Calculated properties

Q: What does r²SCAN give for a neutral N vacancy defect in Ti2BN (Cmcm, no. 63) (32-atom cell, from the pure elements)?
A: The defect formation energy is 3.80 eV.

Q: What does GGA-PBEsol give for a neutral Mn-on-Sr antisite in SrB2MnO6 (R-3) (40-atom cell, from the pure elements)?
A: The defect formation energy is 5.37 eV.

Task: estimate the r²SCAN result for a neutral Nb vacancy defect in Nb2RhAl3 (P63/mmc, no. 194) (36-atom cell, from the pure elements).
Answer: defect formation energy 3.57 eV

Q: What does MACE-MPA-0 (machine-learned potential) give for a neutral Ca vacancy defect in Ca2RhNiGe2 (P-4m2, no. 115) (24-atom cell, from the pure elements)?
A: The defect formation energy is 2.11 eV.

Q: What does SevenNet-0 (machine-learned potential) give for a neutral Si vacancy (site 3 of 3) in Hf3Co2Ni4Si6 (C2/m) (45-atom cell, from the pure elements)?
A: The defect formation energy is 2.20 eV.

Q: What does HSE give for a neutral Hg vacancy defect (site 2 of 3) in Hg3Zn3SeTe5 (Pm, no. 6) (24-atom cell, from the pure elements) (remark: doubtful: it includes the strain energy of another functional's geometry)?
A: The defect formation energy is 2.34 eV.

Q: What does r²SCAN+SOC give for a neutral Pd vacancy defect in Y4Rh3Pd (P4/mmm, no. 123) (32-atom cell, from the pure elements) (remark: doubtful: it includes the strain energy of another functional's geometry)?
A: The defect formation energy is 1.72 eV.

Task: estimate the rVV10 result for a neutral Zr vacancy defect (next to 6 Se) in ZrPtSe2Te2 (P3m1, no. 156) (36-atom cell, from the pure elements).
Answer: defect formation energy 5.43 eV

Q: What does PET-OMat-S+D3(BJ) (machine-learned potential) give for a neutral Se vacancy (next to 1 Al, 1 In and 1 Zn) in Zn3InAlSe6 (R3) (33-atom cell, from the pure elements)?
A: The defect formation energy is 2.46 eV.

Task: estimate the r²SCAN+rVV10 result for a neutral Fe-on-Mn antisite in Mn2Cr3FeO8 (R-3m) (28-atom cell, from the pure elements) (remark: doubtful: the run may have ended in a false, metastable or unconverged electronic or spin state).
Answer: defect formation energy 1.60 eV

Q: What does r²SCAN give for a neutral Se vacancy defect (site 2 of 6) in a sheet of SnPt3S2Se6 (36-atom cell, from the pure elements)?
A: The defect formation energy is 2.12 eV.

Q: What does PET-OMAD-S (machine-learned potential) give for a neutral Kr interstitial in Cs2S (Pnma) (48-atom cell, Cs-rich)?
A: The defect formation energy is 1.33 eV.

Task: estimate the SCAN+rVV10 result for a neutral Pd vacancy defect in Ti8Ru3Pd (P4/mmm, no. 123) (48-atom cell, from the pure elements) (remark: doubtful: it includes the strain energy of another functional's geometry).
Answer: defect formation energy 2.69 eV

Q: What does MS-B86bl give for a neutral Mo antisite on the Sn site in MoSn2 (I4/mcm, no. 140) (24-atom cell, Mo-rich) (remark: doubtful: it includes the strain energy of another functional's geometry)?
A: The defect formation energy is 2.21 eV.

Q: What does r²SCAN+SOC give for the neutral Li interstitial in BaSrGa4O8 (P-31m, no. 162) (42-atom cell, from the pure elements) (remark: doubtful: it includes the strain energy of another functional's geometry)?
A: The defect formation energy is 0.82 eV.

Task: estimate the DFT-LDA result for a neutral Bi interstitial in Sr4Bi2O (P21/m) (28-atom cell, from the pure elements) (remark: doubtful: it includes the strain energy of another functional's geometry).
Answer: defect formation energy 0.22 eV